| crystal | space group | method | result |
|---|---|---|---|
| CaIrAsO6 | P-31c | DFT (r2SCAN) | elastic modulus c11 283 GPa; elastic modulus c12 143 GPa; elastic modulus c13 64.0 GPa; elastic modulus c33 125 GPa; elastic modulus c44 48.8 GPa; elastic modulus c15 15.7 GPa |
| epsilon-LiVO(PO4) | - | r²SCAN+U | elastic modulus c44 60.3 GPa; elastic modulus c55 67.0 GPa; elastic modulus c66 68.4 GPa; elastic modulus c14 -7.6 GPa; elastic modulus c15 18.5 GPa; elastic modulus c16 -20.7 GPa |
| WAl6Ge | Pm-3 | DFT (r2SCAN) | elastic modulus c11 275 GPa; elastic modulus c12 50.8 GPa; elastic modulus c44 92.7 GPa |
| Ag2AsS3 | Imm2 | DFT (r2SCAN) | elastic modulus c11 117 GPa; elastic modulus c12 35.7 GPa; elastic modulus c13 54.7 GPa; elastic modulus c22 65.4 GPa; elastic modulus c23 40.5 GPa; elastic modulus c33 50.6 GPa |